Calculated properties

compound  system  method  remark  result
bare (101̄0) surface of GaN  ordered monolayer of the phosphonic acid C10H6F17O3P (R-PO(OH)2 → RPO3H* + H*, R = 1H,1H,2H,2H-perfluorodecyl, H* on a surface anion)  optB88-vdW on rev-vdW-DF2 geometries  not checked against measurements; a small difference, which magnifies errors; at one density or more, protons moved, so the layer isn't quite the equation's product  differential reaction energy per molecule from 2.03 to 2.43 molecules/nm² (negative = favorable) -6.1 eV; differential reaction energy per molecule from 2.43 to 3.04 molecules/nm² (negative = favorable) -7.0 eV
F at the symmetric [12̄10] tilt grain boundary with (202̄1) boundary plane in hcp Ru  one solute atom per 0.72 nm²  r2SCAN meta-GGA  this method missed its lab check  minimum segregation energy over all sites, relative to a substitutional site in bulk Ru (negative if bound) -1.66 eV
reaction MoCp(CO)(NO)* → Mo(CO)(NO)* + (Cp)* on Mo(111)  -  harmonic transition-state theory on r2SCAN+rVV10//rev-vdW-DF2  the same calculation in rev-vdW-DF2 missed its lab check on barriers; DFT didn't follow the whole path  log10 of the rate constant of the forward reaction in s⁻¹ at 200 °C 1.6; log10 of the rate constant of the forward reaction in s⁻¹ at 300 °C 3.7; log10 of the rate constant of the forward reaction in s⁻¹ at 400 °C 5.1; log10 kb (s⁻¹ per site, unit coverages) at 300 °C 2.2
clean m-HfO₂(1̄11)  reaction SiH3(NSi2H6) → SiH3* + NSi2H6* (dissociative adsorption), 1.31 nm² cell  r2SCAN+rVV10  -  ZPE contribution to Ea (from the adsorbed state) -0.05 eV; ZPE contribution to the barrier height measured from the separated reactants 0.00 eV; zero-point correction to the adsorption energy of the unreacted molecule 0.05 eV; ΔZPE of reaction from the separated reactants to the product 0.02 eV